First-principles data

| Crystal | Case | Theory | Remark | Result |
|---|---|---|---|---|
| p(2×2) asymmetric-dimer reconstruction of bare Si(100) | etch step (*Si)2(*SiCl)SiCl → the surface without it + SiCl2(g) (SiCl2 leaving, with its neighbour's Cl; once the site has reacted with 1 Cl2), 1.18 nm² supercell | RPBE//r2SCAN+rVV10 | not checked against measurements; for the first to leave a perfect terrace; it's only for a move to another site | reaction energy with the products still adsorbed 2.30 eV |
| bare Mo(110) | reaction C6H6N* + H2 → aniline + H* at a full inhibitor layer of aniline (bound by aniline → C6H6N* + ½ H2; 2.6 per nm²), 1.54 nm² cell | r2SCAN+rVV10 | this method missed its lab check on layers' densities and losses | adsorbed-product state energy with respect to the isolated reactants -0.27 eV; ΔE_rxn (separated reactants → separated products) 2.42 eV; overall reaction energy, separated reactants to separated products (annealed surface) 2.03 eV; desorption energy E_des of the gas-phase product 2.69 eV |
| amorphous SiO2 with 4.1 OH per nm² | reaction [C6H4N3]* + Ru(tmm)(CO)3 → [C6H4N3]Ru(tmm)(CO)2* + CO (Ru(tmm)(CO)3 = tricarbonyl(trimethylenemethane)ruthenium) at a full inhibitor layer of benzotriazole (bound by benzotriazole + OH* → C6H4N3* + H2O; 2.1 per nm²), less one molecule per cell,, 1.45 nm² cell | rev-vdW-DF2//r2SCAN+rVV10 | not checked against measurements; one patch of a glass that a learned potential made; the reference layer relaxed to a lower form; the slab has a lower form | adsorbed-product state energy with respect to the isolated reactants 0.78 eV; ΔE_rxn (separated reactants → separated products) 0.94 eV |
| a-Si3N4 with 4.3 NH2/nm² and 4.3 NH/nm² | reaction N-H* + Ru(EtCp)(dmpd) → N-Ru(EtCp)* + Hdmpd (Ru(EtCp)(dmpd) = (2,4-dimethylpentadienyl)(ethylcyclopentadienyl)ruthenium) at a full inhibitor layer of acetylacetone (enol) (bound by Hacac + NH2* → C5H7O2* + NH3; 3.4 per nm²), less one molecule per cell,, surface cell area 1.16 nm² | optB88-vdW//r2SCAN+rVV10 | not checked against measurements; its edge-sharing tetrahedra may be unusually reactive; one patch of a glass that a learned potential made; the separated products may be too high; the slab has a lower form | ΔE_rxn (separated reactants → separated products) 1.50 eV |
| clean Ru(0001) surface | reaction Ru(dmbd)(CO)3 → Ru(dmbd)(CO)3* (between the inhibitors; Ru(dmbd)(CO)3 = tricarbonyl(2,3-dimethylbutadiene)ruthenium) at a full inhibitor layer of aniline (bound by aniline → C6H6N* + ½ H2; 1.9 per nm²), surface cell area 1.57 nm² | r2SCAN+rVV10 | not checked against measurements; other bonds change too | adsorbed-product state energy with respect to the isolated reactants -3.81 eV |
| CH3NH* → CH3* + NH* on Ni/Si-terminated NiSi(111) | - | rev-vdW-DF2 | not checked against measurements | reaction energy with each species adsorbed separately -0.91 eV |
| AlH(CH3)2* → AlH(CH3)* + CH3* on Al/Ir-terminated IrAl(110) | - | RPBE//rev-vdW-DF2 | this method puts whole depositions too far uphill; a bond is so stretched that an adsorbate may be little more than its pieces | reaction energy with each species adsorbed separately -0.32 eV |
| Au(111) with 3.4 Cl/nm² on the terrace | etch step *AuCl + *Cl → AuCl2(g) (the Au is an adatom, and takes Cl from the terrace), 1.16 nm² supercell | rev-vdW-DF2//r2SCAN+rVV10 | not checked against measurements | reaction energy with the products still adsorbed -0.60 eV; E_rxn to the adsorbed product (lowest-energy configuration found) -0.67 eV |
| C2H6(ad) → 2 CH3(ad) on RuSi(110) (CsCl type, Ru/Si-terminated) | - | r2SCAN+rVV10//rev-vdW-DF2 | not checked against measurements | reaction energy with each species adsorbed separately 0.83 eV |
| Mo(NH3)F2* → Mo(NH3)F* + F* on the Mo/N-terminated β-Mo2N(001) surface | - | optB88-vdW//rev-vdW-DF2 | this method puts whole depositions too far uphill | reaction energy with each species adsorbed separately 0.66 eV |
| the reaction MoO2Cl2* + SiCl3* → MoO2Cl* + SiCl4* on Si-terminated hexagonal MoSi2(10-11) | - | optB88-vdW//rev-vdW-DF2 | this method puts whole depositions too far uphill | reaction energy with each species adsorbed separately 0.26 eV |
| dissociation of adsorbed Hf(NH2)I2 into adsorbed Hf(NH)I2 and H on the Hf/N-terminated HfN(100) surface | - | RPBE//rev-vdW-DF2 | this method puts whole depositions too far uphill; the program warned about an electronic state | reaction energy with each species adsorbed separately -0.47 eV |
| W(110) with a 0.5 ML p(2×1) O overlayer in threefold hollow sites | reaction MoO2Cl2 → MoO2Cl* + Cl* (dissociative adsorption), 1.13 nm² supercell | rev-vdW-DF2//r2SCAN+rVV10 | not checked against measurements; its electronic state is in doubt | reaction energy ΔE, separated reactants → product, at the most favorable site found -2.31 eV |
| decomposition of adsorbed SiI2N(C(CH3)(NCH3))(CH3) to adsorbed N,N'-dimethylacetamidinate and adsorbed SiI2 over Si-terminated CoSi2(111) | Me-amd: N,N'-dimethylacetamidinate | optB88-vdW//rev-vdW-DF2 | not checked against measurements | reaction energy with each species adsorbed separately 0.29 eV |
| the reaction Al(CH3CH(CH2)CH3)3Cl* + NiCl* → Al(CH3CH(CH2)CH3)2Cl* + Ni(CH3CH(CH2)CH3)Cl* on Al/Ni-terminated NiAl(110) | - | optB88-vdW//rev-vdW-DF2 | this method puts whole depositions too far uphill | reaction energy with each species adsorbed separately -0.87 eV |
| non-crystalline Al2O3 with 7.2 surface OH groups per square nanometer | reaction O-H* + MoO2Cl2 → O-MoO2Cl* + HCl at a full inhibitor layer of pivalic acid (bound by tBuCOOH + OH* → C5H9O2* + H2O; 3.6 per nm²), less one molecule per cell,, surface cell area 1.11 nm² | optB88-vdW//r2SCAN+rVV10 | not checked against measurements; one patch of a glass that a learned potential made; the slab has a lower form | ΔE_rxn (separated reactants → separated products) -0.24 eV |
| reaction CH4* → CH3* + H* on Si-terminated ZrSi2(021) (axes c < a < b) | - | rev-vdW-DF2 | not checked against measurements | reaction energy with each species adsorbed separately -0.79 eV |
| HCO* → CO* + H* on the Si-terminated NiSi2(111) surface | - | r2SCAN+rVV10//rev-vdW-DF2 | not checked against measurements | reaction energy with each species adsorbed separately 0.45 eV |
| SiH3CH2CHCH2_ad → SiH2CH2CHCH2_ad + H_ad on RhSi(011) (MnP-type, Si-terminated, axes b < a < c) | - | optB88-vdW//rev-vdW-DF2 | not checked against measurements | reaction energy with each species adsorbed separately -0.96 eV |
| fragmentation of adsorbed CHNH2 into NH2 and CH adspecies on Si-terminated t-WSi2(112) | - | r2SCAN+rVV10//rev-vdW-DF2 | not checked against measurements; the surface itself rearranges | reaction energy with each species adsorbed separately -1.60 eV |
| AlClI_ads → AlI_ads + Cl_ads on aluminum-terminated theta-phase CuAl2(001) | - | r2SCAN+rVV10//rev-vdW-DF2 | this method puts whole depositions too far uphill | reaction energy with each species adsorbed separately 0.24 eV |
| Pt(111) with 0.9 F per nm² on its terrace | etch step *PtF2 + *F → PtF3(g) (the Pt is an adatom, and takes F from the terrace), 1.07 nm² cell | r2SCAN+rVV10 | not checked against measurements; its electronic state is in doubt | reaction energy with the products still adsorbed -0.30 eV |
| CO2* → CO* + O* on Rh(111) at a CO precoverage of 9.9 nm⁻² | supercell area of 1.01 nm² | optB88-vdW//rev-vdW-DF2 | not checked against measurements | reaction energy with each species adsorbed separately 0.30 eV |
| reaction CHCHC* → CHC* + CH* on Si/Ti-terminated C54-TiSi2(131) (axes a < b < c) | - | RPBE//rev-vdW-DF2 | not checked against measurements | reaction energy with each species adsorbed separately 0.31 eV |
| CCCCC* → CCC* + C2* on Al-terminated γ-TiAl(110) | - | optB88-vdW//rev-vdW-DF2 | not checked against measurements | reaction energy with each species adsorbed separately 0.06 eV |
| hydrogen-passivated Si0.5Ge0.5(100)-(2×1) surface with a single H on every dimer atom | reaction Ge-H* + GeH4 → Ge-GeH3* + H2, surface cell area 1.22 nm² | rev-vdW-DF2//r2SCAN+rVV10 | not checked against measurements; one random arrangement of the alloy | adsorbed-product state energy with respect to the isolated reactants -0.48 eV; ΔE_rxn (separated reactants → separated products) -0.46 eV; desorption energy E_des of the gas-phase product 0.02 eV |
| dissociation of adsorbed CH3CH(CH2)NC(CH3)O into adsorbed CH3CH(CH)NC(CH3)O and H on Co(0001) | - | optB88-vdW//rev-vdW-DF2 | not checked against measurements | reaction energy with each species adsorbed separately -0.07 eV |
| reaction Al(C2H5)2(EtCp)* → Al(C2H5)(EtCp)* + C2H5* on Al-terminated RuAl(100) | - | rev-vdW-DF2 | this method puts whole depositions too far uphill | reaction energy with each species adsorbed separately 0.02 eV |
| Cl-terminated Si(001)-(2×1) under −3.0% in-plane strain | reaction Sn (second layer) + Si (top layer) → Sn (top layer) + Si (second layer) (direct exchange between the top two layers; the two bonded atoms swap places directly, with no adatom or vacancy to help), 2.22 nm² supercell | RPBE//r2SCAN+rVV10 | not checked against measurements | reaction energy -0.17 eV |
| pristine (100) surface of TiN | reaction [C4H9S]* + MoOCl4 → Cl* + [C4H9S]MoOCl3 at a full inhibitor layer of butanethiol (bound by BuSH → C4H9S* + ½ H2; 5.6 per nm²), surface cell area 1.78 nm² | optB88-vdW//r2SCAN+rVV10 | not checked against measurements; in the adsorbed product the ligand only bridges to the surface; other bonds change too; the reference layer relaxed to a lower form | adsorbed-product state energy with respect to the isolated reactants -0.04 eV |
| dissociation of adsorbed Al(C2H5)Cl2 into adsorbed Al(C2H5)Cl and Cl on the Al/Rh-terminated RhAl(110) surface | - | RPBE//rev-vdW-DF2 | this method puts whole depositions too far uphill | reaction energy with each species adsorbed separately -0.08 eV |
| amorphous hydrogenated silicon-rich nitride (SiN:H) with 13 atomic percent hydrogen (simulation cell Si52N56H16) | reaction Si-Si + HF → Si-F + H-Si of one molecule with one Si-Si bond, min. found across such bonds | PBE0-D3(BJ) on r2SCAN+rVV10 geometries | the same calculation in r2SCAN+rVV10 missed its lab check on reaction energies; the glass is a bond-switching model | reaction energy relative to the gas-phase molecule and the pristine glass (negative = exothermic) -1.59 eV |